- wurtzite BeO, complex of a missing oxygen atom and interstitial hydrogen, charge state -3, C1 symmetry: PBEsol at r²SCAN's lattice smallest bond length r(H–Be) at the defect centre (104-site cell, one-point Brillouin-zone sampling) 1.370 angstrom